- a free-standing (-111) film of 6 cation layers cut from monoclinic (P21/c) Hf0.5Zr0.5O2, Hf and Zr in alternate planes, bare, doped with 1 Ge for Hf per 44 Å² cell, dopants in the outermost cation layer: one-shot HSE06 on r2SCAN+rVV10 orbitals and geometries (remark: not checked against measurements) solution energy (taking up rutile GeO2 and giving off monoclinic HfO2) 0.651 eV per Ge
- a free-standing (101) film of 6 cation layers cut from tetragonal (P42/nmc) ZrO2, indexed on a 3.6 × 3.6 × 5.2 Å cell, bare, doped with 1 Ge for Zr per 45 Å² cell, dopants in the middle layers: r2SCAN+rVV10 (remark: not checked against measurements) solution energy (taking up rutile GeO2 and giving off monoclinic ZrO2) 0.299 eV per Ge, magnitude of the change on doping in the vacuum-level step 0.03 eV